Calculated properties

hafnium disilicide (HfSi2) [Cmcm], freestanding 0.47-nm-thick (110)-oriented thin film, 8 atomic planes, both surfaces truncated at the Si plane 0.38 Å above the next Si plane by r²SCAN => N(EF) 0.395 states/(eV atom)
rutile titanium(IV) oxide, point defect F_O, total magnetic moment 0 μB for q = +1 and 1 μB for q = 0 by DD-r²SCAN (remark: depends on the cell's size; from an extrapolated curve; such barriers missed their lab check, and real ones can be far lower) => classical electron capture barrier at charge +1 from the configuration coordinate diagram 0.10 eV, electron capture barrier from Marcus theory (initial charge state +1) 0.10 eV
hexagonal lanthanum sesquioxide, point defect Sc_La, charge +1, spin 1/2, about Cs symmetry, nucleus: O with 5 La at 2.74 to 2.80 Å and 6 O at 3.00 to 3.13 Å, with the most spin by HSE => isotropic ¹⁷O hyperfine constant A_iso -38.6 MHz, ¹⁷O anisotropic HFCC A_aniso (A∥ = A_iso + 2A_aniso) -123 MHz, ¹⁷O NQCC -15.8 MHz, EFG asymmetry parameter η 0.00, net spin within the atom's Voronoi cell 0.866 electrons, atomic s spin population ρs (PAW sphere) 0.011 electrons
sinoite (disilicon dinitride oxide), point defect Ge_Si by DD-RSH-CAM (remark: a charge may not be stable; the carriers may be the host's own; the host's gap may be too wide) => (2-/4-) thermodynamic transition level below the conduction band edge 0.14 eV
gaseous ZnEt2(OMe2), name: (dimethyl ether)diethylzinc by binary-encounter-Bethe (BEB) theory on G0W0 levels//ωB97X-D3(BJ) (remark: this method missed its lab check) => maximum total ionisation cross section by electron impact 23.7 Å²
monoclinic zirconium(IV) oxide, Hf_Zr–H_i complex, charge state -1 by r²SCAN => net Bader charge of one oxygen atom located 0.6 Å from the centre of the defect -1.34 e, mean Bader charge on 2 Zr atoms at 2.0 Å from the defect centre 2.58 e, net Bader charge of one oxygen atom located 2.2 Å from the centre of the defect -1.29 e, net Bader charge of one oxygen atom located 2.3 Å from the centre of the defect -1.36 e, net Bader charge of one oxygen atom located 2.4 Å from the centre of the defect -1.35 e, net Bader charge of one zirconium atom located 2.6 Å from the centre of the defect 2.65 e
germanium (Ge), point defect W_Ge, at the measured lattice, charge -1, spin 1/2, about D2d symmetry, nucleus: W with 4 Ge at 2.44 to 2.45 Å, part of the defect and with the most spin by DD-PBE0 on HSE06 geometries => net spin within the atom's Voronoi cell 0.803 electrons
polar orthorhombic (Pca21) Hf0.5Zr0.5O2 with Ce on 12.5% of the cation sites, (111) film at 0% biaxial strain, one quasi-random Hf14Zr14Ce4O64 cell, uniform polarization reversal with oxygen crossing the cation planes, through Pbcm by r²SCAN+rVV10 (remark: not checked against measurements) => ΔEsw (switching barrier) 148.4 meV per formula unit, E_reversed − E_initial (dopants fixed in place) 0.1 meV per formula unit, Ps along c (ΔP/2) 70.8 μC cm⁻², OOP spontaneous polarization 41.2 μC cm⁻²
tetragonal (P42/nmc) Hf0.5Zr0.5O2 with uncompensated vacancies on 3.12% of the O sites, clamped to the polar phase's (001) plane at -2% biaxial strain, in its own lowest orientation, one quasi-random Hf16Zr16O62 cell by r²SCAN+rVV10 (remark: not checked against measurements) => ⟨ε∞⟩ 5.36
clean rhodium (111) surface, ordered monolayer of the carboxylic acid C3H6O2 (R-COOH → RCOO* + ½ H2, R = ethyl), areal density 5.36 nm⁻², 1-molecule supercell by rev-vdW-DF2 (remark: this kind of calculation missed its lab check; such changes were mostly too negative) => work function shift ΔΦ on coating -1.71 eV
gas-phase ligand exchange MoO2(acac)2 + SiH2Cl2 → MoO2(acac)Cl + SiH2ClOC(CH3)(CHC(CH3)(O)), acac: acetylacetonate by r²SCAN-D4//ωB97X-D3(BJ) (remark: not checked against measurements) => heat of reaction ΔH at 298 K 30.8 kJ/mol
bare bixbyite Y2O3(111), O atom (in CHO2; bonded to C, and to Y of the surface) of reacted HCOOH (split into CHO2 (on Y) and H (on O)), coverage 0.52 per nm² by r²SCAN ΔSCF on r²SCAN+rVV10 geometries (remark: its lab check passed, but had no case like this; other products may be lower) => ΔBE_initial(O 1s) vs. substrate peak 1.86 eV
one additional S atom incorporated in an amorphous Ti35Si22N43 matrix, no ZPVE, mean of per-cell values by PBEsol on rescaled r²SCAN geometries (remark: not checked against measurements; the glass itself settled at a saddle, which makes this unsure; for H in metallic glasses such barriers are mostly above the measured ones; a learned potential made the glass) => Ea per atom for permeation from triplet S2(g) 0.90 eV
monoclinic HfO2 [P21/c], interstitial H next to interstitial O, net spin 1 μB at charge +2 and 0 μB at charge +1, in a metastable form at charge +1 by HISS (remark: the pair isn't bound at some charges; one charge is only metastable; such values missed their lab check) => relaxation energy in charge state +1, from the equilibrium geometry of charge state +2 1.80 eV
Ge–H bond oxidation in Ge(GeH3)2(OH)-H (Ge cluster model) by aqueous HO2⁻, one-step oxidation, [etchant] = 1 M, 3 extra explicit H2O by ωB97M-V/C-PCM//B3LYP-D4 (remark: this method missed its lab check; probably too high, as this functional overestimates saddles with a long O-O bond) => GTS − G_reactants (separated reactants) for forming Ge-O and H-O, breaking Ge-H and O-O and transferring H, at 25 °C 109.0 kJ/mol
amorphous In-Ga-Zn oxide (In:Ga:Zn = 5:1:6), Zn atom (bonded to 4 O; 3.26 Å from the defect) at interstitial H (charge +1; as a hydroxyl; nearest metals Ga at 2.6 Å, In at 2.7 Å, In at 2.8 Å, In at 2.9 Å and Zn at 3.3 Å) by r²SCAN (remark: such values missed their lab check; a learned potential made the glass; the sign means little, as η is near 1) => electric quadrupole interaction constant C_Q(⁶⁷Zn) 17.0 MHz, EFG asymmetry parameter η 0.90
bilayer of BiTeCl (Cl-Bi-Te from the bottom) on BiTeCl (Te-Bi-Cl from the bottom) sliding from AbC AcB to AbC BaC stacking, stacking written from the bottom layer up, anion sites capitalized by rev-vdW-DF2 (remark: not checked against measurements; sensitive to the choice of valence shells) => interlayer adhesion energy 12.17 meV/Å^2, potential energy barrier for sliding one layer over the other 24.33 meV per unit cell, area-normalised energy barrier to interlayer sliding 1.555 meV/Å^2, theoretical shear strength for interlayer slip 326 MPa
hydroxylated α-Al2O3(0001) surface with 15.3 bridging OH groups per nm², band of the wag of CH2 bonded to two C (one mode per cell) at the reacting site after the step O-H* + Si(nPr)Cl3 → O-Si(nPr)Cl2* + HCl, 1.4 nm² surface cell by r²SCAN+rVV10 (remark: such values missed their lab check in r2SCAN+rVV10; the product may have lower forms) => ω_harm 1369 1/cm
NH2/NH-terminated β-Si3N4(0001) (6.0 NH2 nm⁻², 6.0 NH nm⁻²), band of the bend of CH bonded to two C and Ru (mixed with the skeletal bend at CH bonded to two C and Ru; the 4th highest in wavenumber of 4 such; 6 modes per cell) at the reacting site after the step N-H* + Ru(EtCp)(dmpd) → N-Ru(EtCp)* + Hdmpd (dmpd = 2,4-dimethylpentadienyl), 1.5 nm² surface cell by GGA-PBEsol (remark: not checked against measurements; the product may have lower forms) => infrared intensity I⊥ (per cell, field perpendicular to the surface plane) 32 km/mol
clean Si(001)-2×1, band of the C-Si stretch of SiH3 bonded to C (mixed with the skeletal bend at C bonded to four Si; one mode per cell) at the reacting site after the step SiH4(g) → SiH3* + H* (at the two atoms of one dimer (bare Si and bare C)), 2.4 nm² cell by GGA-PBEsol (remark: another conformer than in r2SCAN+rVV10; the product may have lower forms) => ω_harm 723 1/cm
aluminium nitride (AlN), point defect O_i, total magnetic moment 1 μB for q = +1 and 0 μB for q = 0 by HISS (remark: the same atoms are lower as another defect; this method missed its lab check) => (+/0) thermodynamic transition level above the valence band edge 1.54 eV, (+/0) thermodynamic transition level below the conduction band edge 5.07 eV
amorphous InGaZnO_x (In/Ga/Zn molar ratio 3/2/1), O atom (neighbours In at 2.06 Å (which has 6 O), In at 2.13 Å (5 O), Zn at 2.14 Å (5 O), In at 2.37 Å (4 O); 3.51 Å from the defect) at an O vacancy holding one H (charge -1; as H on metal; the missing O was bonded to 2 In, 1 Ga and 1 Zn; nearest metals Ga at 1.6 Å, In at 2.1 Å, In at 2.2 Å, Zn at 2.9 Å and Zn at 3.0 Å) by r²SCAN (remark: not checked against measurements; a learned potential made the glass; it may ionize in a larger cell; metals trap two of the electrons, and in HSE06 such forms are almost never as stable as charge +1; without the cell's charged background, about 0.2 eV higher per unit of positive charge; with the core hole its sign may differ) => O 1s binding energy shift in the initial-state approximation, relative to the O mean in the pristine film -0.45 eV, initial-state O 1s core-level binding energy shift relative to the same atom in the defect-free structure -0.52 eV
aluminium trifluoride (AlF3), struck F lattice atom, α-AlF3, 2 Al neighbours, 176-atom supercell at 0 K, PKA direction ≈3° from [-1010], 78° from the closest bond direction, impact parameter 0.2 Å with the F atom 3.4 Å ahead, single trajectory at E_PKA = 20.6 eV by r²SCAN molecular dynamics => elapsed time t at peak PE 77.7 fs, recoil atom displacement at peak potential energy 2.47 Å, minimum Al–Al pair separation r_min attained in the simulation box 2.99 Å, Al–F distance of closest approach in the simulation cell 1.47 Å, minimum F–F pair separation r_min attained in the simulation box 1.40 Å
splitting of Co(CH2CHCH2)(CO)3* into co-products Co(CH2CHCH2)(CO)2* and CO* on the (0001) face of cobalt by harmonic transition-state theory on RPBE//rev-vdW-DF2 (remark: a ligand is bound by another atom than usual; it probably has a faster way to split; the saddle is mainly another motion than the bond's breaking) => log10 of the forward rate constant in s⁻¹ at 200 °C 11.1, log10 of the forward rate constant in s⁻¹ at 300 °C 11.3, log10 of the forward rate constant in s⁻¹ at 400 °C 11.5
homogeneous gas-phase protolytic reaction between SiH(CH3)3 and PH3 producing CH3SiH(CH3)PH2 and CH4 by CCSD(T)//ωB97X-D3(BJ) => heat of reaction ΔH at 298 K -21.0 kJ/mol
galena (lead monosulfide), point defect Si_i by DD-RSH-CAM (remark: a further charge may be stable; a lower state may be missing; this method missed its lab check) => max. stable charge state q 4 e, lowest stable charge state 0.00 e
monolayer MoS2, after replacing 2.9 S per nm² by 2 O each, removal of one surface atom as SO(g), 1.40 nm² cell by RPBE//r²SCAN+rVV10 (remark: not checked against measurements; a rebuilt layer, which a real surface needn't reach; an upper bound; its electronic state is in doubt; this coverage is unstable against its neighbours, or a lower structure was missed) => energy required for removal at the least strongly held site found, any ligands being taken from the surface 0.17 eV
the reaction SiBrI3* → SiI3* + Br* on Si-terminated C49-TiSi2(021) (axes a < c < b) by r²SCAN+rVV10//rev-vdW-DF2 (remark: the same calculation in rev-vdW-DF2 missed its lab check; a lower path, on which other bonds change too, may exist; further bonds break past the saddle) => transition-state energy relative to the adsorbed reactant 0.55 eV, apparent activation energy relative to the gas-phase reactant -0.04 eV
HfZrO4 [Pc], Si on Hf's site next to interstitial H, polar orthorhombic phase, Hf and Zr in alternate (001) planes, charge 0, spin 1/2, about C1 symmetry, nucleus: Zr with 7 O at 2.09 to 2.31 Å, 3.3 Å from the atom with the most spin by DD-PBE0 on HSE06 geometries (remark: this charge is never the stable one; the isotropic part is numerically unsure by about 3 MHz; the isotropic part lacks core polarization) => a_iso(⁹¹Zr) -5.22 MHz
Ru(0001) with one fcc-bound H atom per top-layer Ru atom, O atom (in C8H21HfO4; bonded to H, C and Hf) of reacted Hf(OEt)4 (turned into C8H21HfO4 (with H from the slab, on Ru)), coverage = 0.63/nm2 by RPBE ΔSCF on r²SCAN+rVV10 geometries (remark: its lab check passed, but had no case like this; other products may be lower) => O 1s binding energy (referenced to the Fermi level, calibrated to one measured line) 533.20 eV
interstitially incorporated O close to where an amorphous SiO2 film meets a single layer of MoS2, depth 7.8 Å in amorphous SiO2 measured from interface 2, bonds to 1 O and 1 Si in the 0 charge state and to 2 Si in the -2 state by HISS (remark: one site in one model; the same calculation in HSE06 missed its lab check) => effective Hubbard correlation energy U of the defect at charge -1 -0.73 eV
In-Ga-O in the amorphous phase (In:Ga at. ratio 1:5), O atom (bonded to 3 Ga; 2.64 Å from the defect) at interstitial H (charge +1; as a hydroxyl; nearest metals Ga at 2.4 Å, Ga at 2.5 Å, Ga at 2.7 Å, Ga at 2.7 Å and In at 3.5 Å) by r²SCAN (remark: not checked against measurements; a learned potential made the glass; includes a lasting rearrangement of the glass; without the cell's charged background, about 0.2 eV higher per unit of positive charge; with the core hole its sign may differ) => O 1s binding energy shift in the initial-state approximation, relative to the O mean in the pristine film -0.15 eV, initial-state O 1s core-level binding energy shift relative to the same atom in the defect-free structure -0.04 eV